[DFT (PBEsol)] cubic CaRuO3 (Pm-3m), on the lattice of SrRuO3: mean distance to the closest neighbouring atom = 2.115 Å, average nearest-neighbor distance at the 12-coordinate Ca site = 2.762 Å
[DFT (PBEsol)] tetragonal Li4Ti2PbSiO10 (P-4m2), on the lattice of Li4Ti2SiGeO10: mean distance to the closest neighbouring atom = 1.803 Å, average nearest-neighbor distance at the 4-coordinate Pb site = 2.021 Å
[DFT (PBE)] cubic intermetallic TiTaRu4 (F-43m), on the lattice of TiTaNi4: mean distance to the closest neighbouring atom = 2.517 Å, average nearest-neighbor distance at the 6-coordinate Ru site = 2.384 Å
[DFT (PBEsol)] tetragonal intermetallic AlPd6Au (P4/mmm), on the lattice of MgPd6Au: mean distance to the closest neighbouring atom = 2.731 Å, average nearest-neighbor distance at the 12-coordinate Al site = 2.735 Å
[DFT (PBE)] Sb2OSe2, two-dimensional structure: mean distance to the closest neighbouring atom = 2.527 Å, geometric thickness (center to center of the outermost atoms) = 11.60 Å, lattice parameter along the a axis = 3.964 Å, mean distance between the Sb site and its first-shell neighbors = 2.586 Å
[DFT (PBEsol)] tetragonal intermetallic WRu2Co (P4/mmm), on the lattice of TaRu2Co: mean distance to the closest neighbouring atom = 2.667 Å, average nearest-neighbor distance at the 12-coordinate W site = 2.669 Å
[DFT (PBE)] monoclinic ZrTa4C5 (zirconium tantalum carbide) (C2/m), +2.4% biaxial strain in the (001) plane, other dimensions held: mean distance to the closest neighbouring atom = 2.253 Å, minimum first-shell distance around Zr = 2.313 Å, longest center-to-vertex distance in the Zr coordination polyhedron = 2.360 Å
[DFT (PBEsol)] B1 table salt, +2% uniaxial strain along [001], other dimensions held: mean distance to the closest neighbouring atom = 2.797 Å, minimum first-shell distance around Cl = 2.797 Å, longest center-to-vertex distance in the Cl coordination polyhedron = 2.853 Å
[DFT (PBEsol)] tetragonal intermetallic Ti3Ta2Al11 (P4mm), +3.6% uniaxial strain along [100], other dimensions held: mean distance to the closest neighbouring atom = 2.791 Å, minimum first-shell distance around Al = 2.773 Å, longest center-to-vertex distance in the Al coordination polyhedron = 2.953 Å
[DFT (PBEsol)] orthorhombic La4Mn3FeSi4 (lanthanum manganese iron silicide) (Pmm2), +3% biaxial strain in the (001) plane, other dimensions held: mean distance to the closest neighbouring atom = 2.590 Å, minimum first-shell distance around La = 3.013 Å, longest center-to-vertex distance in the La coordination polyhedron = 3.315 Å
[DFT (PBEsol)] HfSTe, two-dimensional structure, -1.2% biaxial strain in its plane: mean distance to the closest neighbouring atom = 2.628 Å, geometric thickness (center to center of the outermost atoms) = 3.252 Å, minimum first-shell distance around S = 2.507 Å, longest center-to-vertex distance in the S coordination polyhedron = 2.507 Å
[DFT (PBE)] half-Heusler lithium zinc phosphide, +2% biaxial strain in the (001) plane, other dimensions held: mean distance to the closest neighbouring atom = 2.518 Å, minimum first-shell distance around Zn = 2.518 Å, longest center-to-vertex distance in the Zn coordination polyhedron = 2.518 Å